Q: What does transition-state theory on HSE06-D3(BJ)//r²SCAN+rVV10 give for the reaction Ru(C6H6)(chd·H)* + H2 → RuH(C6H6)* + chd·H2 on amorphous SiO2 with 4.1 OH per nm², carrying the product of O-H* + Ru(C6H6)(chd) → O-Ru(C6H6)(chd·H)* (10 Pa gas pressure, 1.45 nm² cell) (remark: not checked against measurements; a lower path may exist; one patch of a glass that a learned potential made; the precursor's own reaction is doubtful; the reference surface relaxed to a lower form; the slab has a lower form)?
A: The log10 of the net rate per site in s⁻¹, ignoring competing reactions (150 °C) is -9.0, the log10 of the net rate per site in s⁻¹, ignoring competing reactions (250 °C) is -6.4, the log10 of the net rate per site in s⁻¹, ignoring competing reactions (350 °C) is -4.6 and the log10 of the net rate per site in s⁻¹, ignoring competing reactions (450 °C) is -3.3.